Calculated properties

compound, functional, remark, result
"amorphous lanthanum-aluminum-oxygen (20 at.% La, 20 at.% Al and 60 at.% O)", r2SCAN, a learned potential made the glass, static dielectric constant 16.10; high-frequency dielectric constant 3.51
"amorphous Ge–As–Te–S (19 at.% Ge, 32 at.% As, 21 at.% Te and 28 at.% S)", r2SCAN, a learned potential made the glass, static dielectric constant 14.701
amorphous SiSrOx (Si:Sr = 89:11), r2SCAN, a learned potential made the glass, static dielectric constant 4.763
amorphous B0.69Si0.22Ge0.09Ox, r2SCAN, a learned potential made the glass, static dielectric constant 3.596
amorphous HfYOx (Hf:Y = 85:15), r2SCAN, a learned potential made the glass, static dielectric constant 19.229
amorphous Ta0.58Y0.31Hf0.11Ox, r2SCAN, a learned potential made the glass, static dielectric constant 19.013
amorphous B0.31Si0.31Na0.25P0.13Ox, r2SCAN, a learned potential made the glass, static dielectric constant 4.917
"amorphous Sn–Si–Te (15 at.% Sn, 46 at.% Si and 39 at.% Te)", r2SCAN, a learned potential made the glass, static dielectric constant 19.763
amorphous Al68Y25Si7 oxide, r2SCAN, a learned potential made the glass, static dielectric constant 11.105
amorphous Hf84Nb16 oxide, r2SCAN, a learned potential made the glass, static dielectric constant 20.075
"amorphous Ge–As–Te–Se (43 at.% Ge, 9 at.% As, 25 at.% Te and 23 at.% Se)", r2SCAN, a learned potential made the glass, static dielectric constant 23.084
amorphous Zn57Mg28W8Ga7 oxide, r2SCAN, a learned potential made the glass, static dielectric constant 13.611
"amorphous In–Ge–Se (18 at.% In, 14 at.% Ge and 68 at.% Se)", r2SCAN, a learned potential made the glass, static dielectric constant 12.450
amorphous Ge11Se81S8, r2SCAN, a learned potential made the glass, static dielectric constant 7.357
amorphous Hf0.7Si0.16Zr0.08Al0.06Ox, r2SCAN, a learned potential made the glass, static dielectric constant 15.983
amorphous Ge36As21Te27S16, r2SCAN, a learned potential made the glass, static dielectric constant 21.953
amorphous Ge39Se53S8, r2SCAN, a learned potential made the glass, static dielectric constant 12.472
amorphous Hf0.45Al0.33La0.22Ox, r2SCAN, a learned potential made the glass, static dielectric constant 18.007
"amorphous Sr-B-Al-Si-O-N (cation ratio Sr:B:Al:Si = 31:28:23:18, N/(N+O) = 0.42)", r2SCAN, a learned potential made the glass, static dielectric constant 9.826
"amorphous Si0.533C0.467:H (40 at.% H, ρ = 1.766 g/cm³)", r2SCAN, a learned potential made the glass, static dielectric constant 5.541
amorphous As36Se64, r2SCAN, a learned potential made the glass, static dielectric constant 10.134
amorphous As27In10Se63, r2SCAN, a learned potential made the glass, static dielectric constant 13.417
amorphous Hf0.48Zr0.28Al0.24Ox, r2SCAN, a learned potential made the glass, static dielectric constant 18.930
"amorphous Si0.588N0.412:H (15 at.% H, ρ = 2.273 g/cm³)", r2SCAN, a learned potential made the glass, static dielectric constant 9.184